Compound  Space group  Case  Theory  Lowest zone-center optical phonon frequency (negative if imaginary) [cm⁻¹]
ordered Mg0.25Hg0.75S0.75Te0.25  Pmn21  with the lattice vectors of CdHg3S3Te  DFT (PBEsol)  21.82